1. PF on Si-terminated Mo5Si3(110): r²SCAN+rVV10//rev-vdW-DF2 (remark: the same calculation in rev-vdW-DF2 missed its lab check) reaction energy to form it from the gases HF, PH3 and H2 -1.34 eV
2. rock salt ZnO with Na on 8.33% of the cation sites and Sc on 8.33% of the cation sites, stress-free, one quasi-random Zn40Na4Sc4O48 cell: r²SCAN+rVV10 average volume per cation 19.75 Å³
3. indium monophosphide (InP) (F-43m), Ga_P at the In core of the 30° Shockley partial dislocation, Burgers vector 1/6⟨112⟩, line along ⟨110⟩, glide plane (111), core structure: glide set, with its core atoms paired along the line, one defect per 16.7 Å of line: dielectric-dependent r²SCAN hybrid on r²SCAN geometries (remark: the same calculation in r2SCAN missed its lab check in Si) defect–dislocation binding energy (>0 attractive), Fermi level 65% up the band gap, core charge 0, bulk charge -1 1.16 eV
4. clean (100)-oriented TiN surface, C atom (in CH3AlCl; bonded to 3 H and Al) of the adsorbed product of the step AlMe2Cl → AlMeCl* + Me*, θ = 0.86 nm⁻²: r²SCAN on r²SCAN+rVV10 geometries (remark: the program warned about the relaxation's electronic state; the product may have lower forms) Bader effective charge of carbon in the ground state -0.71 e, Bader charge of C with the core hole (hole charge included) -1.41 e, extra electrons in the adsorbate's Bader volumes with the core hole relative to the ground state (overestimate of charge transfer) 0.64
5. amorphous oxide with a metal composition of In:Ga:Zn = 1:4:1, O atom (bonded to 4 Ga at 1.89 to 2.12 Å), quenched sample no. 8, free of defects: LAK on r²SCAN geometries (remark: such values missed their lab check; a learned potential made the glass) C_Q(¹⁷O) 1.81 MHz
6. reaction (CH3)2NNH2* → N(CH3)2* + NH2* on Rh(111) precovered with 2.5 Me-amd per nm², 1.57 nm² cell, Me-amd: N,N'-dimethylacetamidinate: harmonic transition-state theory on optB88-vdW//rev-vdW-DF2 (remark: the same calculation in rev-vdW-DF2 missed its lab check on clean surfaces' barriers; may be too fast, as any rise to the separated fragments isn't counted) log10 k_fwd (s⁻¹) at 200 °C 10.5, log10 k_fwd (s⁻¹) at 300 °C 11.0, log10 k_fwd (s⁻¹) at 400 °C 11.4
7. reaction Sc(Me-amd)Cp2* → Sc(cyclo[CCHCHCHCH])(Me-amd)(Cp)* + H* on Al/Sc-terminated Al3Sc(111) precovered with 2.0 Me-amd per nm², 2.03 nm² cell, Me-amd: N,N'-dimethylacetamidinate: harmonic transition-state theory on optB88-vdW//rev-vdW-DF2 (remark: the same calculation in rev-vdW-DF2 missed its lab check on clean surfaces' barriers; may be too fast, as any rise to the separated fragments isn't counted) log10 k_fwd (s⁻¹) at 200 °C 0.6, log10 k_fwd (s⁻¹) at 300 °C 2.5, log10 k_fwd (s⁻¹) at 400 °C 4.0, log₁₀ of the reaction probability per gas-surface collision at 300 °C, without blocking by the layer -6.9
8. normal spinel magnesium aluminium oxide, Zr_Al, best-case growth conditions for incorporation, μ_Zr = -0.75 eV and μ_Al = -0.55 eV with the elemental standard states as zero: r²SCAN with HSE06 band edges (remark: not checked against measurements) formation energy at the VBM for charge state +1 -3.06 eV, formation energy at the VBM for charge state 0 2.74 eV, formation energy at the VBM for charge state -1 9.42 eV, formation energy at the VBM for charge state -2 16.75 eV, E_form (E_F at midgap) 0.53 eV
9. gaseous SbH2(iPr), name: dihydrido(isopropyl)antimony: binary-encounter-Bethe (BEB) theory on G0W0 levels//ωB97X-D3(BJ) (remark: this method missed its lab check) maximum total electron-impact ionization cross section 14.8 Å²
10. intermediate 2 for F⁻-mediated cleavage of the Si–N bond of SiF3–NHSiH3, a cluster model of silicon nitride, in water, 6 further explicit waters, etchant at 1 mol/L, associative path; at this point: adduct: B3LYP-D4/C-PCM Si–N(leaving group) distance 1.832 Å, Si–O distance to the incoming group 1.904 Å, entering group–reaction centre–leaving group bond angle 92 deg
11. rock-salt magnesium monoxide, (Sc_Mg–Va_Mg) defect complex, charge +1, spin 1, about C2v symmetry, nucleus: O with 5 Mg at 2.04 to 2.08 Å, 3.04 Å from the atom with the most spin, mean of 2 alike: DD-PBE0 on HSE06 geometries (remark: HSE06, which gave the structure, may spread the hole too far) a_iso(¹⁷O) -5.79 MHz, ¹⁷O anisotropic HFCC A_aniso (A∥ = A_iso + 2A_aniso) -5.72 MHz, ¹⁷O quadrupolar coupling constant C_Q -0.83 MHz, integrated spin magnetization in the atom's Voronoi volume 0.073 electrons
12. t-Hf0.75Zr0.25O2:Ca (P42/nmc) with 6.25% Ca on the cation sublattice and 3.12% charge-compensating V_O on the O sublattice, no applied stress, one SQS realization with cell contents Hf23Zr7Ca2O62: r²SCAN+rVV10 (remark: the tetragonal cell is distorted, and is tetragonal only on average) ρ 9.050 g/cm³, effective frequency of the polar phonons 245 1/cm
13. an O vacancy holding one H in amorphous In-Ga-Zn oxide (In:Ga:Zn = 3:1:1), 20 sampled sites that can trap electrons, Fermi level at the conduction band minimum: HSE06 (relaxed in HSE06) (remark: a learned potential made the glass; not checked against measurements) fraction of sites with stable charge state +1 100 %
14. a-GaZnO (Ga:Zn = 1:1), Ga atom (bonded to 4 O; 2.59 Å from the defect) at interstitial H (charge +1; as a hydroxyl; nearest metals Ga at 2.4 Å, Ga at 2.5 Å, Ga at 2.6 Å, Zn at 2.9 Å and Zn at 3.1 Å): HSE06 on r²SCAN geometries (remark: such values missed their lab check; a learned potential made the glass; includes a lasting rearrangement of the glass) ⁷¹Ga C_Q -15.6 MHz
15. MoO2Cl2 adsorption on GaAs(110) bearing Ga–OH and As–H terminations, one per top atom, adsorbed without dissociation, 0.74/nm²: r²SCAN+rVV10 (remark: not checked against measurements; the surface is metastable, as it has a lower form; at best metastable, as a reacted form is lower in r2SCAN+rVV10) binding energy to the surface (negative if bound) -1.29 eV
16. free-standing HfO2 slab (parent phase: polar orthorhombic Pca21, orientation: (111), cation layers: 6), polar axis c, with 1 × (OH⁻ added on the positive face and H⁺ added on the negative face), doped with 1 La for Hf and 1 interstitial H per 45 Å² cell, dopants in the outermost cation layer at the polarization's negative face: one-shot HSE06 on r²SCAN+rVV10 orbitals and geometries (remark: the same calculation in r2SCAN+rVV10 missed its lab check) E_seg vs. slab center (negative favors segregation) -2.408 eV per La
17. fluorinated monoclinic HfO2(-111), with 18.3 F per nm², surface Hf atom (bonded to 4 F and 4 O; 2.2 Å below the adsorbate-free surface's top heavy atom) beside intact adsorbed EtCOOH, coverage 0.76 per nm²: PBEsol ΔSCF on r²SCAN+rVV10 geometries (remark: its lab check passed, but had no case like this; the surface is metastable, as it has a lower form; a bond of the surface opens; less sure for a transition metal in a compound) E_B(Hf 4f7/2) − E_B(substrate Hf 4f7/2) 0.88 eV
18. monolayer GaS on a polar monolayer of CuGaP2Se6, √3×√3 on 1×1 cells, rotated by 30°, the polar layer strained to fit: r²SCAN+rVV10 (remark: not checked against measurements) biaxial strain ε applied to the CuGaP2Se6 layer -1.94 %, magnitude of the vacuum-level difference across a freestanding CuGaP2Se6 layer on this lattice 0.356 V, biaxial strain ε applied to the GaS layer 0.00 %
19. amorphous oxide with a metal composition of In:Ga:Zn = 2:3:1, In atom (bonded to 6 O at 2.08 to 2.47 Å), quenched sample no. 3, free of defects: r²SCAN with semicore states (remark: such values missed their lab check, which had only other elements; a learned potential made the glass) ¹¹⁵In nuclear quadrupole coupling constant (C_Q) -97 MHz
20. WC (P-6m2), dissolved Ir, rich limits set by the pure elements or spontaneous vacancies, ignoring other compounds: RPBE on r²SCAN geometries (remark: the same calculation in r2SCAN missed its lab check) equilibrium activation energy Q for diffusion via W vacancies in the W-rich limit, measured from its lowest-energy site 9.46 eV, Q (V_W mechanism, equilibrium, C-rich, from the most stable site) 9.06 eV
21. C on O's site in a stack of amorphous HfO2 and amorphous SiO2 between TiN(001) electrodes with 1.7 more O per nm², in the electrode's outer plane at interface 2 (with the amorphous SiO2), at a site bonded to 1 Si + 1 Ti, 8.6×10¹³ per cm²: HSE06 (remark: one site in one model; the defect moves or rebonds away from this site; includes a wider rearrangement of the stack; only its sign was checked against measurements) ΔΦ_e, positive for increasing effective work function 0.04 eV
22. (101)-oriented alpha-cristobalite SiO2 with a silanol number of 4.9 OH/nm2 (all single silanols), reaction O-Sn(NMe2)3* + H2 → O-SnH(NMe2)2* + HNMe2 (co-reactant's ligand exchange; following O-H* + Sn(NMe2)4 → O-Sn(NMe2)3* + HNMe2; the grafted Sn is bonded to one O of the surface), 1.63 nm² surface cell: transition-state theory on HSE06-D3(BJ)//r²SCAN+rVV10 with a CCSD(T) cluster correction (remark: r2SCAN+rVV10 missed its lab check on barriers) log10 of the gas-surface reaction rate per available site (s⁻¹) at a reactant partial pressure of 1 Torr and 100 °C -9.1, log10 of the gas-surface reaction rate per available site (s⁻¹) at a reactant partial pressure of 1 Torr and 200 °C -6.4, log10 of the gas-surface reaction rate per available site (s⁻¹) at a reactant partial pressure of 1 Torr and 300 °C -4.6, log10 of the gas-surface reaction rate per available site (s⁻¹) at a reactant partial pressure of 1 Torr and 400 °C -3.4
23. bixbyite In2O3 (Ia-3), Co on In's site, charge -1, spin 3/2, on the In site with 6 O at a mean 2.19 Å, about C2 symmetry: DD-PBE0 on HSE06 geometries net spin magnetization summed over all Co sites 2.77 electrons, net spin magnetization summed over all In sites 0.01 electrons, net spin magnetization summed over all O sites 0.23 electrons
24. non-polar orthorhombic (Pbcn) Hf0.5Zr0.5O2 with Sr on 3.12% of the cation sites and Ta on 6.25% of the cation sites, stress-free, one quasi-random Zr15Hf14Ta2SrO64 cell: r²SCAN+rVV10 mean Bader net atomic charge on tantalum 3.05 e, mean Bader net atomic charge on hafnium 2.73 e, mean Bader net atomic charge on zirconium 2.70 e, mean Bader net atomic charge on strontium 1.60 e, mean Bader net atomic charge on oxygen -1.35 e
25. a-InZnO (In:Zn = 2:1), In atom (bonded to 6 O at 2.16 to 2.33 Å), quenched sample no. 8, free of defects: r²SCAN with semicore states (remark: such values missed their lab check, which had only other elements; a learned potential made the glass) ¹¹⁵In nuclear quadrupole coupling constant (C_Q) 218 MHz
26. N diffusion along the coincidence-site-lattice interface between Mo(110) and Ta-terminated WC-structured TaN(0001), 15:14 heterointerface supercell, azimuthal angle 0.4°, misfit strain of 1.4% and -0.7% accommodated in TaN: RPBE (remark: the same calculation in r2SCAN missed its lab check; an idealized interface) E_seg relative to the most stable bulk Mo site (negative = bound) -2.13 eV
27. AlN(10-10) facet whose top Al atoms each carry one OH and whose top N atoms each carry one H, etch step *Al + *NH2 + HCl(g) → *Al-Cl + NH3(g) (HCl turning NH2 into NH3; once the site has reacted with 1 HCl), 0.93 nm² supercell: r²SCAN+rVV10 (remark: the path doesn't form the gaseous product; the surface is metastable, as it has a lower form; charges from the smooth valence density) QTAIM charge of the reacting N atom in the transition state -1.76 e, QTAIM charge of the reacting Cl atom in the transition state -0.63 e, QTAIM charge of the reacting H atom in the transition state 0.45 e
28. α-Al2O3 (R-3c), Y on Al's site next to Zn on Al's site, charge +1, spin 1, about C1 symmetry, nucleus: O with 2 Al at 1.89 to 1.91 Å, 1 Zn at 2.05 Å and 1 Y at 2.12 Å, 2.61 Å from the atom with the most spin: HSE06 a_iso(¹⁷O) -31.3 MHz, ¹⁷O anisotropic HFCC A_aniso (A∥ = A_iso + 2A_aniso) -18.3 MHz, integrated spin magnetization in the atom's Voronoi volume 0.237 electrons, spin-up minus spin-down s occupation in the atom's PAW sphere 0.009 electrons, atomic p spin population ρ_p (PAW sphere) 0.208 electrons
29. bare diamond(100), with symmetric dimers (2×1), C atom (bonded to 2 O and C, and to C of the surface) of intact adsorbed acetic acid, coverage 0.99 per nm²: PBEsol ΔSCF on r²SCAN+rVV10 geometries (remark: a lower magnetic state wasn't used; at best metastable, as a reacted form is lower) C 1s core-level binding energy (CLBE, from the surface's pre-adsorption vacuum level, aligned to one measured peak) 293.02 eV, E_B(C 1s) − E_B(substrate C 1s) 1.96 eV
30. La2O3(0001) (hexagonal, hydroxylated, 10.0 OH/nm²), N atom (in C4H12N2Ti; bonded to 2 C and Ti; accepting an H bond from O; one of 2 alike) of the adsorbed product of the step O-H* + O-Ti(NMe2)3* → (O)2Ti(NMe2)2* + HNMe2 (earlier: Ti(NMe2)4 binds at O-H and loses NMe2 as HNMe2), θ = 0.83 nm⁻²: HSE06 ΔSCF on r²SCAN+rVV10 geometries (remark: its lab check passed, but had no case like this; one of several forms of this termination; the surface is metastable, as it has a lower form; the product may have lower forms; a little less sure, as it converged slowly) N 1s core-level binding energy (CLBE, from the surface's pre-adsorption vacuum level, aligned to one measured peak) 401.64 eV
31. O_i near the amorphous SiO2/amorphous InGaZnO4 interface, model 2, 6.3 Å into the amorphous InGaZnO4 from interface 2, bonded to 1 Ga + 1 In + 1 Zn at charge +2, bonded to 1 Ga + 1 In + 1 Zn at charge -2: HSE06 (remark: one site in one model; a metastable level; the glass itself may hold the carrier; the defect moves or rebonds away from this site; its depth differs with its charge; this method missed its lab check) 0/-1 trap level above the valence band edge of amorphous InGaZnO4 2.09 eV, separation between the amorphous InGaZnO4 conduction-band edge and the 0/-1 trap level, E_C − E_t 0.53 eV, 0/-1 trap level above the valence band edge of amorphous SiO2 2.85 eV, separation between the amorphous SiO2 conduction-band edge and the 0/-1 trap level, E_C − E_t 4.63 eV
32. ZnTe (F-43m), Sn on Zn's site, neutral, Sn relaxed off the site, like an interstitial beside a vacancy, 1e20 defects/cm³: r²SCAN + T-matrix and Boltzmann transport (remark: this method missed its lab check) average defect scattering rate of 0.5 THz phonons from mass contrast alone 0.018 ns⁻¹, average defect scattering rate of 1 THz phonons from mass contrast alone 0.69 ns⁻¹, average defect scattering rate of 1.5 THz phonons from mass contrast alone 12 ns⁻¹, average defect scattering rate of 2 THz phonons from mass contrast alone 8.4 ns⁻¹